Simulation summary

DFT-r2SCAN gives the (0001) surface of rhombohedral Ba₃Sc₄O₉ [R3̄, no. 148] (outermost layer Sc, subsurface 3 O) a surface energy of 1.59 J/m².
DFT-r2SCAN predicts that the (1 1 1) surface of double perovskite BYNO (outermost layer a half layer of Y, subsurface BaO₃) has a surface energy of 1.57 J/m².
r²SCAN+rVV10 gives the (4 0 1̄) surface of monoclinic BiInS [C2/m, no. 12] (outermost layer Bi, subsurface InS) a surface energy of 0.37 J/m².
DFT-r2SCAN predicts that the (010) surface of Mn3As2 [C2/m] (ending in Mn3As2 over Mn3As2) has a surface energy of 1.01 J/m².
DFT-r2SCAN gives the (1 0 0) surface of orthorhombic CaIrSn₂ [Cmcm, no. 63] (outermost layer CaIrSn₂, subsurface CaIrSn₂) a surface energy of 1.12 J/m².
r²SCAN+rVV10 predicts that the (1 0 0) surface of orthorhombic Cs₂DyCl₅ [Pnma, no. 62] (outermost layer 2 Cl, subsurface Cs, Cl, Dy and Cs) has a surface energy of 0.22 J/m².
DFT-r2SCAN gives the (011̄2) surface of rhombohedral Sc₂HfN₂ [R3̄m, no. 166] (outermost layer Sc, subsurface N) a surface energy of 1.79 J/m².
DFT-r2SCAN gives the (101̄0) surface of trigonal HfNbGaC [P3̄m1, no. 164] (outermost layer Ga (out of HfNbGa), subsurface HfNb (out of HfNbGa) and 2 C) a surface energy of 1.99 J/m².
r²SCAN+rVV10 predicts that the (0 1 0) surface of orthorhombic Hg₄TeS₃ [Pmn2₁, no. 31] (outermost layer Hg, subsurface Te) has a surface energy of 0.27 J/m².
DFT-r2SCAN predicts that the (10-10) surface of AlB2-type ZrB2 [P6/mmm] (ending in half a plane of Zr over B) has a surface energy of 3.81 J/m².
r²SCAN+rVV10 predicts that the (0 0 1) surface of orthorhombic BaZnCl₄ [Pbcn, no. 60] (outermost layer Cl, subsurface Cl and BaZn) has a surface energy of 0.32 J/m².
r²SCAN+U gives the (0 0 1) surface of monoclinic manganese metagermanate (outermost layer O, subsurface O and O) a surface energy of 1.20 J/m².
DFT-r2SCAN gives the (0001) surface of trigonal Mo₂C (dimolybdenum carbide) [P3̄1m, no. 162] (outermost layer a half layer of C, subsurface 3 Mo) a surface energy of 2.98 J/m².
DFT-r2SCAN gives the (0 0 1) surface of tetragonal CdZn₄Se₅ [I4̄m2, no. 119] (outermost layer a half layer of Cd, subsurface Se) a surface energy of 0.59 J/m².
DFT-r2SCAN gives the (0 0 1) surface of orthorhombic Sr₅Zr₃F₂₂ [P2₁2₁2, no. 18] (outermost layer Sr, subsurface Sr and 2 F) a surface energy of 0.51 J/m².
r²SCAN+U predicts that the (0001) surface of trigonal SrMnIrO₆ [P312, no. 149] (outermost layer a half layer of Sr, subsurface 3 O) has a surface energy of 0.98 J/m².
DFT-r2SCAN predicts that the (010) surface of AgAsS [Pnma] (ending in AgAsS over AgAsS) has a surface energy of 0.40 J/m².
DFT-r2SCAN gives the (0 0 1) surface of orthorhombic Ca₂Pt₂Ag [Immm, no. 71] (outermost layer Ca, subsurface Pt₂Ag) a surface energy of 0.97 J/m².
DFT-r2SCAN predicts that the (110) surface of Sc3SnB [Pm-3m] (ending in half a plane of Sc over ScSnB) has a surface energy of 1.64 J/m².
r²SCAN+U+rVV10 predicts that the (0 1 1) surface of triclinic C₈H₁₆Mn₃N₆O₁₆ [P1̄, no. 2] (outermost layer H, subsurface H, OH, OH, OH, ONH, CO and C₃H) has a surface energy of 0.24 J/m².
DFT-r2SCAN gives the (101̄0) surface of hexagonal Y₃Mg₃PtZn₂ [P6̄2m, no. 189] (outermost layer Y, subsurface Zn) a surface energy of 1.21 J/m².
DFT-r2SCAN predicts that the (001) surface of Zr5Si2Te [I4/mcm] (ending in half a plane of Te over 2 Zr) has a surface energy of 1.29 J/m².
r²SCAN+U+rVV10 predicts that the (101̄7) surface of rhombohedral chromium tribromide (outermost layer Br, subsurface Br, Br, Cr, Br and Cr) has a surface energy of 0.30 J/m².
DFT-r2SCAN gives the (100) surface of Co3S4 [Fd-3m] (ending in half a plane of Co over 2 S) a surface energy of 0.92 J/m².